{"formula": "CoRuSc₄", "sg": "I422", "xc": "GGA-PBEsol", "density of states within about 0.2 eV of the Fermi level [states/eV per atom]": 1.039, "shear modulus (Hill average) [GPa]": 24.23, "Young's modulus (Hill average) [GPa]": 67.17, "elastic constant C11 [GPa]": 152.9, "elastic constant C12 [GPa]": 89.16, "elastic constant C13 [GPa]": 57.35}